We ran r2SCAN with spin–orbit coupling on Cd2MgO3 (space group P-3m1, No. 164) (remark: The undoped crystal's own electrons and holes change the coefficient by 10 μV/K or more up to 10¹⁸ per cm³ at 900 K, and the second set's often at heavier doping and lower temperature too. Those values hang on the gap, and on giving electrons and holes the same relaxation time. r2SCAN usually makes a gap too narrow. HSE06 gives these bands a gap of 2.08 eV) and found that its undoped Seebeck coefficient (a, 900 K) is -468 μV/K and its undoped Seebeck coefficient (c, 900 K) is -363 μV/K.

We ran r2SCAN with spin–orbit coupling on electrons in KZn(CO3)F (space group P-6c2) and found that its Seebeck coefficient at 300 K (doping 1e+18 per cm³) is -426 μV/K, its Seebeck coefficient at 300 K (doping 1e+19 per cm³) is -233 μV/K and its Seebeck coefficient at 300 K (doping 1e+20 per cm³) is -79 μV/K.